Computed values

A neutral vacancy on the Te sublattice (V_Te) in ordered GaTe0.5Se0.5 in P-3m1 (32-atom supercell, elemental reference states) was studied in PBE+D3(BJ) (remark: doubtful), where its formation enthalpy equals 2.2 eV.